Calculated properties

the aqueous cleavage of the Ti-N bond of Ti(OOH)(OH)2-NHTi(OH)3 (a cluster model of titanium nitride in peroxide) by HO2⁻ (keeping its O-O bond), 3 further explicit waters, etchant at 1 mol/L, a path on which the metal first binds the new group
functional: ωB97M-V/SMD//B3LYP-D4
remark: this method missed its lab check; includes the metal's uptake of water; the metal may hold too few waters; forms with a further bridge, which can be much lower, were left out
G(INT4) − G(separated reactants), bond intact, new non-aqua group on the metal, 25 °C: -107.1 kJ/mol
Gibbs free energy of the fourth transition state (Ti-N bond cleavage) relative to the separated reactants at 25 °C: -71.4 kJ/mol
product-complex free energy at 25 °C, referenced to the free reactants: -156.4 kJ/mol

Si–N bond cleavage by H3PO4 together with H3O⁺ in the silicon nitride cluster model Si(NH2)F2-NHSiH3 in aqueous solution, 1 M pre-complexed etchant, +3 explicit H2O, associative route
functional: r2SCAN-D4/SMD//B3LYP-D4
remark: this method missed its lab check
Gibbs free energy of the fourth intermediate (adduct) relative to the separated reactants at 25 °C: -78.0 kJ/mol
G(TS5, Si–N cleavage) − G(separated reactants) at 25 °C: -25.0 kJ/mol
product-complex free energy at 25 °C, referenced to the free reactants: -89.6 kJ/mol